- amorphous Al2O3 with 7.2 F per nm², surface Al atom (bonded to 3 O and F, and to F of the adsorbate; 3.0 Å below the adsorbate-free surface's top heavy atom) beside reacted HF (split into F (on Al) and H (on O)), coverage 0.90 per nm²: r²SCAN on r²SCAN+rVV10 geometries (remark: one small patch, and a learned potential made the glass; the surface is metastable, as it has a lower form; other products may be lower) Bader charge of Al (ground state) 2.52 e, Bader charge of Al (with the core hole, counting its charge) 3.02 e